DFT results

When the reaction [C4H10N]* + MoO2Cl2 → Cl* + [C4H10N]MoO2Cl* at a full inhibitor layer of butylamine (bound by BuNH2 → C4H10N* + ½ H2; 5.6 per nm²), less one molecule per cell, on TiN(100) (clean surface) (1.78 nm² cell, gas at 10 Pa) is calculated with transition-state theory on r²SCAN+rVV10 (remark: not checked against measurements; from a constrained structure, not a true saddle; no saddle was found; with estimated vibrations), the log10 of the gross forward rate per site in s⁻¹ at 400 °C, not corrected for the reverse reaction is 4.2.

We ran r²SCAN+rVV10 on the reaction Ru(EtCp)2 → C14H17Ru* + H* (by C-H scission; Ru(EtCp)2 = bis(ethylcyclopentadienyl)ruthenium) at a full inhibitor layer of p-toluidine (bound by toluidine → C7H8N* + ½ H2; 1.9 per nm²) on bare (0001) face of ruthenium (1.57 nm² cell) and found that its reacting C-H distance at the transition state is 1.53 Å, its reacting H-Ru distance at the transition state is 2.53 Å and its reacting C-Ru distance at the transition state is 2.17 Å.